* Si3H8(ads) → SiH3SiHSiH3(ads) + H(ads) on iPr-amd-precovered (1.3 nm⁻²) Co/Si-terminated CoSi(100), 1.56 nm² cell, iPr-amd: N,N'-diisopropylacetamidinate: harmonic transition-state theory on r2SCAN+rVV10//rev-vdW-DF2 (remark: the same calculation in rev-vdW-DF2 missed its lab check on clean surfaces' barriers; an adsorbate has partly split; an adsorbed state may be short-lived; it may split as it lands; the slab's lower magnetic state isn't used) log10 k_fwd (s⁻¹) at 200 °C 11.0, log10 k_fwd (s⁻¹) at 300 °C 11.4, log10 k_fwd (s⁻¹) at 400 °C 11.7
* cubic Y2O3 in Ia-3, Ge_Y-Ge_Y pair, charge +1, spin 1/2, on the Y site with 6 O at a mean 2.28 Å and the Y site with 6 O at a mean 2.28 Å, about C1 symmetry, nucleus: Y with 6 O at 2.22 to 2.48 Å, 3.69 Å from the atom with the most spin: HSE (remark: this charge is never the stable one) Voronoi atomic spin population ρ 0.007 electrons, Ns↑ − Ns↓ in the atom's PAW sphere 0.001 electrons, p-orbital spin population in the atom's PAW sphere 0.004 electrons, Nd↑ − Nd↓ in the atom's PAW sphere 0.006 electrons, f-electron spin density integrated over the atomic PAW sphere 0.001 electrons
* polar orthorhombic (Pca21) ZrO2 with Sc on 12.5% of the cation sites and Mo on 6.25% of the cation sites, stress-free, one quasi-random Zr26Sc4Mo2O64 cell, single domain, axis 1 the long one and 3 along the polarization as counted from fluorite: r²SCAN (remark: not checked against measurements) effective d33,f of a film clamped by its substrate, along c -6.08 pm/V
* substitutional C on an Si site at the coincidence interface between tetragonal MoSi2(110) and O-terminated α-quartz SiO2(0001), on the most open Si position, 1 solute per 1.59 nm², 9:7 surface-cell ratio, 19° in-plane rotation, SiO2 under 4.4% and 4% strain: r²SCAN (remark: not checked against measurements; an idealized interface, with no sites tried inside the SiO2; the partner has distorted; the solute relaxes over 1 Å off that site) solute segregation energy, referenced to a substitutional site in bulk MoSi2 (negative values favour segregation) -2.29 eV
* m-phase HfO2(001) contacted on both sides by Ti3AlC(001), Ti atom (bonded to 2 C at 2.19 to 2.21 Å, 3 Al at 2.64 to 2.93 Å and 1 Hf at 3.23 Å; bonded to the added C; in the electrode's outer plane) at C on O's site (1.5 Å outside the electrode's outer plane) in a stack: PBEsol ΔSCF on r2SCAN geometries (remark: atoms' shifts narrowly missed their lab check; one small model of the interface; atoms move off their sites; the stack's own moments are left out) ΔEB(Ti 2p) relative to the same atom in the defect-free system -0.21 eV, initial-state component of the Ti 2p CLS vs. the same atom in the defect-free cell -0.28 eV, final-state relaxation contribution to the Ti 2p BE shift vs. the same atom with no defect 0.07 eV
* Zn at the Cu/rock-salt TaN coincidence interface (Cu(111) ∥ TaN(111), Ta-terminated), solute coverage 1 atom per 0.72 nm², 13:9 coincidence cell, 13.9° rotation, TaN strained -2.3% and -2.3%: r²SCAN (remark: this method missed its lab check; an idealized interface, with no sites tried inside the TaN; the partner has distorted; the conductor would break within itself first) Rice-Wang change in work of separation per solute atom, solute on the TaN fracture surface (negative if embrittling) -0.21 eV, shift in the work of separation per unit interface area due to segregation, for cleavage leaving the solute on TaN -0.05 J/m2
* gas-phase reaction CoCp2 + Si(NH2)4 → Co(NH2)Cp + Si(NH2)3(cyclo[CHCHCHCHCH]), second reactant: a molecular model of an amino group; surface modeled: silicon nitride: PBE0-D3(BJ)//ωB97X-D3(BJ) (remark: not checked against measurements; the saddle lies below the separated products; another of the model's groups binds in the highest saddle, which may lie too low) enthalpic barrier on the quartet potential energy surface at 298 K with respect to infinitely separated reactants 106.1 kJ/mol
* clean monoclinic ZrO2(-111) surface, surface O atom (bonded to 2 Zr, and to Br of the adsorbate; 0.1 Å above the adsorbate-free surface's top heavy atom) beside reacted Br2 (split into Br (on Zr) and Br (on O and Zr)), θ = 0.75 nm⁻²: HSE06 ΔSCF on r2SCAN+rVV10 geometries (remark: its lab check passed, but had no case like this; other products may be lower) O 1s BE (vs. E_vac of the adsorbate-free surface, one-point calibration to experiment) 536.37 eV, ΔEB(O 1s) relative to the substrate line 1.19 eV
* GaN, Be_Ga-B_Ga pair, charge 0, spin 1/2, about Cs symmetry, nucleus: Ga with 4 N at 1.94 to 2.00 Å, 2.81 Å from the atom with the most spin: DD-PBE0 on HSE06 geometries ⁶⁹Ga quadrupolar coupling constant CQ -7.48 MHz, Voronoi atomic spin population ρ -0.002 electrons
* scission of surface-bound Mo(CH2CHCH2)4 into surface-bound Mo(CH2CHCH2)3 and CH2CHCH2 on Mo(110) predosed with O to 11.4 atoms/nm², simulation cell of 1.75 nm² in the surface plane: r2SCAN+rVV10//rev-vdW-DF2 (remark: the same calculation in rev-vdW-DF2 missed its lab check on clean surfaces' barriers; the layer has a lower arrangement that the search missed; it binds differently on the clean surface) ΔΔE_TS (covered − clean, each vs. gas phase) 2.44 eV
* 2×1-reconstructed (100) face of silicon with one hydrogen atom chemisorbed on every dimer atom, band of the rock of CH3 bonded to Al (the lower in wavenumber of 2 such; 2 modes per cell) at the reacting site after the step Si-H* + AlMe3 → Si-AlMe2* + CH4, lateral cell size 1.2 nm²: GGA-PBEsol (remark: not checked against measurements; the product may have lower forms; rough, from few k-points) infrared band strength per cell, summed over the two in-plane axes 44 km/mol
* amorphous LaAlO3, reaction La-O + HCl → La-Cl + H-O of one molecule with one La-O bond, at one 2.7 Å bond picked as typical, with the attacked La bonded to 7 O, and the leaving O to 2 Al and 2 La at angles of 77°, 92° and 134° to the bond: r2SCAN on r2SCAN+rVV10 geometries (remark: the same calculation in r2SCAN+rVV10 missed its lab check on reaction energies; a learned potential made the glass; other bonds change too; the search is unsure in glasses with a metal; the molecule falls apart with no barrier; the attacked bond doesn't fully break; includes a lasting rearrangement of the glass) ΔEr with respect to the isolated gas molecule and the empty glass host (exothermic if < 0) -0.01 eV
* hexagonal WC in P-6m2, vacancy-assisted cadmium migration, substituting for W, as a complex with a vacant W site: RPBE on r2SCAN geometries (remark: not checked against measurements; activation energies built on it missed their lab check) activation energy for migration within the (001) plane 4.20 eV, upper limit on the migration energy for diffusion in all three dimensions 4.22 eV, highest transition-state energy among the impurity hops, referenced to the ground-state impurity–vacancy complex 2.01 eV
* (10-10)-oriented LaCl3 surface, reaction La(dmae)2* + Cl* → La vacancy + LaCl(dmae)2(g) (dmae = 2-dimethylaminoethoxide) at a top La atom (originally bonded to 8 Cl), lateral cell area of 1.96 nm²: rev-vdW-DF2//r2SCAN+rVV10 (remark: not checked against measurements) energy change on desorption of the etch product 4.60 eV
* cubic C in Fd-3m, Sn_C-B_C pair, charge 0, spin 1/2, about C3v symmetry, nucleus: C with 4 C at 1.52 to 1.54 Å, 3.62 Å from the atom with the most spin, mean of 3 alike: r2SCAN on HSE06 geometries Voronoi atomic spin population ρ 0.017 electrons
* β-Si3N4(0001) with 6.0 NH2 and 6.0 NH per nm², reaction N-SiBr3* + NH3 → N-SiBr2(NH2)* + HBr (co-reactant's ligand exchange; following N-H* + SiBr4 → N-SiBr3* + HBr; the grafted Si is bonded to one NH of the surface), 1.50 nm² cell: r2SCAN+rVV10 highest occupied level of the slab relative to the vacuum level before the reaction -4.89 eV, slab ε_LUMO referenced to the vacuum level (before reaction) -1.62 eV, highest occupied level of the slab relative to the vacuum level after the reaction and removal of any gaseous product -4.85 eV, post-reaction slab LUMO (vs. vacuum, any volatile product removed) -0.98 eV
* amorphous In-Ga-O with In:Ga = 2:1, Ga atom (neighbours O at 1.80, 1.88 and 1.91 Å; H at 1.74 Å; nearest metal In at 3.21 Å; 1.74 Å from the defect) at an O vacancy holding two H (charge +2; as one H on metal and a hydroxyl; the missing O was bonded to 2 In and 1 Ga; nearest metals Ga at 1.9 Å, In at 2.2 Å, In at 2.2 Å, In at 3.4 Å and In at 3.7 Å): HSE06 ΔSCF on r2SCAN geometries (remark: not checked against measurements; a learned potential made the glass; without the cell's charged background, about 0.2 eV higher per unit of positive charge) gallium 2p core-level binding energy minus its mean value in the film without defects 0.52 eV
* an O vacancy near the interface of orthorhombic HfO2(100) on amorphous Al2O3, 0.8 Å into the orthorhombic HfO2 from interface 1, at a site bonded to 1 Al + 2 Hf, Fermi level at the VBM of orthorhombic HfO2, against O2 molecules: HSE (remark: one site in one model; not checked against measurements) E_f (q = +2) -2.73 eV, E_f (q = +1) 1.79 eV, E_f (q = 0) 6.44 eV, E_f (q = -1) 11.95 eV, E_f (q = -2) 17.52 eV
* the gas-phase protolysis SiHCl(OCH3)2 + CH3OH → SiH(OCH3)3 + HCl: PBE0-D3(BJ)//ωB97X-D3(BJ) (remark: the same calculation in ωB97M-V missed its lab check on activation energies) enthalpy of activation at 298 K (singlet pathway, from separated reactants) 45.5 kJ/mol
* Cl interstitial in amorphous InGaZnO4 (cooling rate 3 K/ps): DD-PBE0 (remark: a learned potential made the glass; not checked against measurements; a lower hop is often missed; one hop doesn't show how mobile it is) σ over sites of the minimum single-hop migration barrier, Cl at q = -1 0.50 eV
* H in place of one Rh atom 0.5 Å below the Si-terminated MnP-type RhSi(011) surface, axes b < a < c, H sits at the side of the vacancy, whose formation is included: rev-vdW-DF2 (remark: metastable, as the impurity lies lower away from the site) vertical position of H above the clean surface's outermost atoms -0.33 Å, shift of H from its lattice site 1.23 Å, distance between H and the closest Rh atom 1.69 Å, distance between H and the closest Si atom 1.85 Å, partial charge on H from Bader analysis -0.26 e, maximum host-atom displacement Δr_max 0.28 Å
* non-crystalline HfOF2, ligand transfer F* + Al(CH3)3 → CH3* + AlF(CH3)2, which hands CH3 to a top Hf atom (originally bonded to 6 F), lateral cell area of 1.39 nm²: transition-state theory on rev-vdW-DF2//r2SCAN+rVV10 (remark: r2SCAN+rVV10 missed its lab check on barriers; a higher saddle may lie on the way; one site of one small amorphous model; the barrier may be largely the molecule's release from another site; the products lie above the transition state) log10(rate/s⁻¹) per free site, from the gas at 1 Torr and 250 °C 3.9, log10(rate/s⁻¹) per free site, from the gas at 1 Torr and 350 °C 3.1, log10 of the unimolecular rate constant in s⁻¹ at 150 °C, adsorbed state to transition state 6.4, log10 of the unimolecular rate constant in s⁻¹ at 250 °C, adsorbed state to transition state 7.6, log10 of the unimolecular rate constant in s⁻¹ at 350 °C, adsorbed state to transition state 8.3
* monoclinic ordered In0.125Al0.875N in Cm, point defect Pt_Al, ordered compound, not a random alloy, Wyckoff site 2a, 4 × N at d_avg = 1.91 Å: r²SCAN (remark: this charge state isn't settled) Q_Bader(Pt), q = -1 0.33 e
* Si-C bond oxidation by H2O2(aq) (low-k organosilicate, cluster model Si(OH)2F-CH3), 1 M etchant, +3 explicit H2O, multi-step oxidation: DLPNO-CCSD(T)/CBS//B3LYP-D4 plus ωB97M-V/SMD solvation (remark: this method missed its lab check) G_rel of the reactant complex (RC) at 25 °C, with the infinitely separated reactants set to zero 23.3 kJ/mol, Gibbs free energy change for forming the intermediate adduct from the separated reactants at 25 °C 88.9 kJ/mol, Gibbs energy of the second transition state relative to the separated reactants (C-O forms, Si-C breaks and O-O breaks, 25 °C) 158.8 kJ/mol, free energy of the product complex with respect to the isolated reactants at 25 °C -320.6 kJ/mol